DFT results

When an O atom (bonded to 2 In, 1 Ga and 1 Zn; 3.10 Å from the defect) at an O vacancy (charge +2; the missing O was bonded to 1 In and 2 Zn; nearest metals Zn at 2.2 Å, In at 2.6 Å, Zn at 2.9 Å, Zn at 3.2 Å and In at 3.2 Å) in amorphous mixed oxide of indium, gallium and zinc in the atomic proportions 3:1:2 is calculated with r2SCAN (remark: not checked against measurements; a learned potential made the glass; without the cell's charged background, about 0.2 eV higher per unit of positive charge; with the core hole its sign may differ), the initial-state O 1s binding energy relative to the average for oxygen in the defect-free film is 0.82 eV and the initial-state chemical shift of the O 1s XPS binding energy from the same atom's defect-free value is 0.29 eV.
When an O atom (bonded to 4 In at 2.09 to 2.29 Å) in amorphous mixed oxide of indium, gallium and zinc in the atomic proportions 2:1:1 (defect-free, quenched sample 6) is calculated with r2SCAN with semicore states (remark: such values missed their lab check; a learned potential made the glass), the C_Q (e²qQ/h) of ¹⁷O is -1.85 MHz.
We ran ωB97M-V//ωB97X-D3(BJ) on the gas-phase dissociative ionization e⁻ + NiPr → iPr⁺ + N + 2 e⁻ (parent molecule: isopropylnitrene) (remark: not checked against measurements) and found that its 0 K thermochemical threshold energy is 10.38 eV.
When Si-doped polar orthorhombic (Pca2_1) HfO2 with Si on 6.25% of the cation sites and uncompensated vacancies on 3.12% of the O sites (stress-free, one quasi-random Hf30Si2O62 cell) is calculated with r2SCAN+rVV10, the average Bader charge of Si is 3.31 e, the average Bader charge of Hf is 2.65 e and the average Bader charge of O is -1.39 e.
We ran ωB97M-V//ωB97X-D3(BJ) on the gas-phase dissociation InMe(NMe2)⁺ → In(NMe2) + CH3⁺ (remark: not checked against measurements) and found that its D(0 K) is 4.46 eV.
We ran PBE0-D3(BJ)/SMD//B3LYP-D4 on the aqueous cleavage of the Si-O bond of Si(CH3)3-OSi(OH)3 (a cluster model of a silylated oxide or low-k film) by F⁻ with NH4⁺ (3 further explicit waters, etchant at 1 mol/L, its parts already together, associative path) (remark: this method missed its lab check) and found that its G_rel of the reactant complex (RC) at 25 °C, with the infinitely separated reactants set to zero is 7.2 kJ/mol, its Gibbs free energy of the first transition state (Si-F bond formation) relative to the separated reactants at 25 °C is 84.2 kJ/mol, its Gibbs free energy change for forming the intermediate adduct from the separated reactants at 25 °C is 81.6 kJ/mol, its G(TS2) − G(separated reactants) for the Si–O bond-breaking step at 25 °C is 90.5 kJ/mol and its ΔG of the product complex vs. separated reactants (25 °C) is 36.7 kJ/mol.
When an O atom (bonded to 1 In, 1 Ga and 1 Zn; 3.85 Å from the defect) at interstitial H (charge +1; as a hydroxyl; nearest metals In at 2.5 Å, In at 2.5 Å, Zn at 2.6 Å, In at 2.7 Å and In at 2.7 Å) in low-density non-crystalline InGaZnO4 (mass density 4.75 g/cm³) is calculated with HSE06 on r2SCAN geometries (remark: such values missed their lab check; a learned potential made the glass), the C_Q (e²qQ/h) of ¹⁷O is 4.18 MHz.
When inward diffusion of C at the Rh(110) surface (1.6 C atoms/nm², from its most stable site up to 2.15 Å deep to that 2.15 to 4.3 Å deep) is calculated with RPBE on rescaled rev-vdW-DF2 geometries, the overall activation energy (no ZPE) is 1.86 eV.
We ran harmonic transition-state theory on RPBE//rev-vdW-DF2 on MoO2Cl(ads) → MoO2(ads) + Cl(ads) on tetragonal MoSi2(110) (Mo/Si termination) (remark: the barrier may be too low, as DFT didn't follow the whole path; the saddle is mainly another motion than the bond's breaking) and found that its log10 k_f(200 °C) in s⁻¹ is 3.4, its log10 k_f(300 °C) in s⁻¹ is 5.0, its log10 k_f(400 °C) in s⁻¹ is 6.2 and its lg(k_rev/s⁻¹) at 300 °C, site-normalised, unit coverages is 4.6.
When an acac overlayer on the mixed Al/Sc termination of Al3Sc(111) (2.03 nm² cell, acac: acetylacetonate) is calculated with RPBE//rev-vdW-DF2 (remark: not checked against measurements; the surface itself rearranges; at best metastable in rev-vdW-DF2; may be far too high, as forms that rebuild the surface were set aside), the mean formation energy per adsorbate at 4.4 per nm², referenced to CH4(g), H2O(g) and H2(g) is 7.01 eV.
When V_Si near the 4H-SiC/SiO2 interface, SiO2 on both polar faces (6.4 Å into the 4H-SiC from interface 2, the C face, (000-1), of 4H-SiC against SiO2, at a site bonded to 4 C) is calculated with HSE06 (remark: one site in one model; shallow levels aren't counted; the defect moves or rebonds away from this site), the q(E_F = E_VBM), 4H-SiC is 2 e and the lowest-formation-energy charge state at the 4H-SiC conduction band minimum is -3 e.
When the gas-phase reaction Mn(CF3)(CO)5 → Mn(CF3)(CO)4 + CO is calculated with a collision-limit estimate on ωB97M(2)//PBE0-D3(BJ) (remark: not checked against measurements), the log10(k∞,max/s⁻¹) at 200 °C is -1.5, the log10(k∞,max/s⁻¹) at 300 °C is 1.8 and the log10(k∞,max/s⁻¹) at 400 °C is 4.1.
When the reaction AlH3(N(CH3)3)* → AlH3* + N(CH3)3* on Al/Ni-terminated NiAl(110) precovered with 6.4 Cl per nm² (0.94 nm² cell) is calculated with RPBE//rev-vdW-DF2 (remark: the search may have missed a lower arrangement of the layer; only an estimate, as no saddle converged; the clean surface's value is doubtful), the change in transition-state energy from the clean surface, with both energies relative to the gas is 0.14 eV.
We ran HSE06 ΔSCF on r2SCAN+rVV10 geometries on a C atom (in C3H9Si; bonded to 3 H and Si; one of 3 alike) of reacted SiMe3(NHSiMe3) (split into C3H9Si (on O) and C3H10NSi (on Hf)) on bare monoclinic-phase HfO2 (-111) substrate (coverage 0.76 per nm²) (remark: not checked against measurements; other products may be lower) and found that its core-level C 1s binding-energy shift (relative to C bonded to 3 H and Si in gaseous SiMe3(NHSiMe3)) is -0.06 eV.
We ran r2SCAN on r2SCAN+rVV10 geometries on a surface Zr atom (bonded to 6 O, and to N of the adsorbate; 1.0 Å below the adsorbate-free surface's top heavy atom) beside intact adsorbed SiMe2(NMe2)2 on bare monoclinic-phase ZrO2 (-111) substrate (coverage 0.75 per nm²) and found that its Bader charge on Zr in the ground state is 2.65 e and its Bader charge of Zr with the core hole (hole charge included) is 2.67 e.
We ran ωB97M-V/SMD//B3LYP-D4 on the aqueous cleavage of the Si-Si bond of Si(GeH3)2(OH)-SiH3 (a cluster model of SiGe) by OH⁻ (3 further explicit waters, etchant at 1 mol/L, associative path) (remark: this method missed its lab check) and found that its E_el(product complex) − E_el(separated reactants) is -159.7 kJ/mol.
When Cu(iPr-amd) adsorbed on Cu(111) (iPr-amd: N,N'-diisopropylacetamidinate) is calculated with rev-vdW-DF2 (remark: this method missed its lab check), the adsorption energy ΔE_ads (exothermic negative) is -2.94 eV and the E_f (vs. Cu(s), CH4(g), NH3(g), H2(g)) is 6.64 eV.
When a Si dangling bond back-bonded to two O atoms and one Si atom near the SiO2/Si0.75Ge0.25(110) interface (Si0.75Ge0.25 strained to Si) (1.4 Å into the amorphous SiO2 from interface 1, total charge 0, reaction: Si• + NH3 → Si-NH2 + H) is calculated with HSE06 (remark: one path at one site in one model; the released atom ends up bonded, not free; an end point may not be fully relaxed; more than one step, with one saddle converged; not checked against measurements), the energy at the top of the minimum-energy path relative to the unreacted neutral dangling bond and isolated NH3 is 0.68 eV.
We ran r2SCAN on the Mg-decorated Σ5 (310)[001] symmetric tilt grain boundary in bcc Mo (1.27 solute atoms per nm²) (remark: this method missed its lab check) and found that its lowest segregation energy E_seg,min with respect to the most stable solute site in bulk Mo (negative if bound) is -0.23 eV.
When a nearest-neighbor Si_i–Sn_Si pair in diamond cubic silicon (net spin 0 μB at charge +2 and 1 μB at charge +1) is calculated with DD-r2SCAN (remark: one charge is never the lowest (negative U); such values missed their lab check), the PL FWHM (0 K, hole capture, initial charge +1) is 0.20 eV.
We ran ωB97M-V/SMD//B3LYP-D4 on the aqueous cleavage of the Si-O bond of Si(NH2)(OH)2-OSiH3 (a cluster model of silicon oxynitride) by H3PO4 (3 further explicit waters, etchant at 1 mol/L, associative path) (remark: this method missed its lab check; the change with temperature is unreliable; probably overstates the barrier, as another protonated group would leave first) and found that its overall free-energy barrier ΔG‡ (80 °C, largest climb from the reactants or any earlier minimum) is 67.6 kJ/mol, its lg(k/s⁻¹) per bond from Eyring theory at 80 °C and c(etchant) = 1 mol/L is 2.9, its overall free-energy barrier ΔG‡ (160 °C, largest climb from the reactants or any earlier minimum) is 68.0 kJ/mol and its lg(k/s⁻¹) per bond from Eyring theory at 160 °C and c(etchant) = 1 mol/L is 4.8.
We ran HSE06 on a vacant O site with 2 of the surrounding O atoms replaced by 2 N near the SiO2/InGaZnO4 interface (both amorphous, model 2) (6.6 Å into the amorphous InGaZnO4 from interface 1) (remark: one site in one model; the defect moves or rebonds away from this site) and found that its total spin magnetic moment (q = +3) is 1 μ_B and its highest Hirshfeld atomic spin density, on N, q = +3 is 0.52 μ_B.
When substitutional palladium on an titanium site in a-TiN (mean over sites) is calculated with RPBE on r2SCAN geometries (remark: not checked against measurements; a learned potential made the glass; sites were chosen for an easy hop of the host's atom), the binding energy of the solute–V_Ti pair at neighbouring sites (positive = bound) is -0.33 eV.
When Ir(CH2CHCH2)2* → Ir(CH2CHCH2)* + CH2CHCH2* on Si-terminated IrSi(011) (lattice parameters b < a < c) is calculated with RPBE//rev-vdW-DF2 (remark: this method puts whole depositions too far uphill), the reaction energy for separately adsorbed reactants and products is -0.79 eV.
We ran r2SCAN ΔSCF on HSE06 geometries on a Si atom (bonded to 1 O at 1.67 Å and 3 Si at 2.34 to 2.43 Å; 3.1 Å into the Si from the interface) in a stack of SiO2 on (110) silicon (model 2) (remark: atoms' shifts narrowly missed their lab check; one small model of the interface; the frozen core made Si's shifts 12% too large in test molecules) and found that its silicon 2p binding energy minus its average over the interior of the Si layer is 1.01 eV.
We ran CCSD(T)//ωB97X-D3(BJ) on the gas-phase dissociative electron attachment e⁻ + SnMe2(vinyl) → SnMe2 + C2H3⁻ (remark: not checked against measurements) and found that its 0 K thermochemical threshold energy is 1.35 eV.
We ran r2SCAN+rVV10 on a single Si adatom on NH-covered TiN(111) (θ_NH = 1 ML, occupying the next N layer's sites) (remark: not checked against measurements; an idealized termination) and found that its adatom binding energy relative to the free atom (negative = bound) is -4.435 eV.
We ran PBEsol on randomly placed Si atoms on Co sites in cobalt (P63/mmc) (3.1 per 100 lattice sites, begun with parallel moments) and found that its Fermi-level DOS per atom is 0.85 states/(eV atom).
We ran ωB97X-D3(BJ) on the gas-phase ligand exchange Ru(CH3)Cp(CO)2 + AlH3 → RuH(CH3)(CO)2 + AlH2Cp and found that its reaction entropy ΔS_r (298 K, 1 bar) is 63.0 J/(mol K) and its zero-point energy difference (products minus reactants) is -1.0 kJ/mol.
When the N_O defect in a-Ga-Zn-O (Ga/Zn = 5/1) (at an O site originally bonded to Ga at 1.82 Å, Ga at 1.84 Å, Ga at 1.95 Å, Fermi level at the conduction band minimum, against ½N2 and ½O2) is calculated with DD-PBE0 (remark: a learned potential made the glass; not checked against measurements, and a related check on crystals missed; one site in one model; may include the glass's own relaxation; includes a lasting rearrangement of the glass), the formation energy in charge state +1 is 5.61 eV.
When the reaction O-H* + Hf(OtBu)4 → O-Hf(OtBu)3* + tBuOH (Hf(OtBu)4 = tetrakis(tert-butoxo)hafnium) on amorphous WO3 with 4.1 OH per nm² (a model of tungsten's native oxide) (1.46 nm² cell, gas at 10 Pa) is calculated with transition-state theory on HSE06-D3(BJ)//r2SCAN+rVV10 (remark: r2SCAN+rVV10 missed its lab check on sticking probabilities; an upper limit; no saddle was found; one patch of a glass that a learned potential made), the common logarithm of the net per-site reaction rate in s⁻¹ at 150 °C, competition from other reactions ignored is 4.1, the common logarithm of the net per-site reaction rate in s⁻¹ at 250 °C, competition from other reactions ignored is 4.0, the common logarithm of the net per-site reaction rate in s⁻¹ at 350 °C, competition from other reactions ignored is 4.0 and the common logarithm of the net per-site reaction rate in s⁻¹ at 450 °C, competition from other reactions ignored is 4.0.
When a regular Al-O bond near the interface of amorphous Al2O3 on amorphous InGaZn4O7 (1.3 Å into the amorphous Al2O3 from interface 2, total charge 0, reaction: Al-O + H2 → Al-H + H-O) is calculated with r2SCAN+rVV10 (remark: one path at one site in one model; not checked against measurements), the reaction energy, ΔE is 2.03 eV.